Simulation summary

Q: What does r2SCAN+rVV10 give for the reaction C2H5* + H* → C2H6(g) (recombinative desorption) at two bonded surface atoms (Ga-C2H5 and N-H) on otherwise clean GaN(10-10) (1.32 nm² cell) (remark: not checked against measurements)?
A: The reaction energy including product desorption is 1.75 eV, the ΔE_rxn (adsorbed products, before desorption) is 1.33 eV and the product desorption energy is 0.41 eV.

Q: What does rev-vdW-DF2//r2SCAN+rVV10 give for the reaction MoO2Cl* → MoO2* + Cl* (further dissociation; following MoO2Cl2 → MoO2Cl* + Cl*; the grafted Mo is bonded to three Cu of the surface) on bare Cu(111) (0.88 nm² cell) (remark: not checked against measurements)?
A: The E_rxn is 0.87 eV.

Task: estimate the rev-vdW-DF2 result for the reaction iPr-amd* → CH3CH(CH3)NCCH3* + CH3CH(CH3)N* on Ni/Si-terminated NiSi(111) (iPr-amd: N,N'-diisopropylacetamidinate) (remark: not checked against measurements).
Answer: ΔE of reaction with adsorbates at infinite separation -0.68 eV

Task: estimate the rev-vdW-DF2//r2SCAN+rVV10 result for the reaction Ru(dmbd)(CO)3 → Ru(dmbd)(CO)2* + CO (Ru(dmbd)(CO)3 = tricarbonyl(2,3-dimethylbutadiene)ruthenium) on (0001) surface of β-Si3N4 with 6.0 OH and 6.0 NH groups per square nanometre (1.50 nm² cell) (remark: not checked against measurements; the slab has a lower form).
Answer: ΔE_r for forming the adsorbed products from the non-interacting reactants 0.86 eV, reaction energy between isolated reactants and isolated products 0.98 eV and by-product desorption energy 0.12 eV